formula; space group; method; result
Al1 Mo6 Nb1; P4/mmm; SCAN; density of states N(E) averaged over approximately E_F ± 0.2 eV 0.826 states/eV per atom
Au2 Cu1 Sn1; Fm-3m; PBEsol+D3; "density of states N(E) averaged over approximately E_F ± 0.2 eV 0.268 states/eV per atom; avg. Fermi velocity v_F 9.136 10⁵ m/s"
Co5 Nb1 Ni1 Ti1; Pmm2; DFT (LDA); "density of states N(E) averaged over approximately E_F ± 0.2 eV 1.097 states/eV per atom; maximum spin magnetic moment on a single atom 0.000 μ_B"
Ni5Au2Sn; I4/mmm; DFT-HSE06; density of states N(E) averaged over approximately E_F ± 0.2 eV 0.309 states/eV per atom